Computed values

When the reaction SiCl4(g) → SiCl3* + Cl* (dissociative adsorption) at two top atoms that surface each other across a trough (bare Si and bare Si) on H/Si(110) surface, H-covered everywhere but the reaction site (1.25 nm² supercell) is calculated with rev-vdW-DF2//r2SCAN+rVV10 (remark: not checked against measurements), the precursor-state adsorption energy before reaction (negative = bound) is -0.32 eV and the reaction energy relative to the separated reactants is -2.28 eV.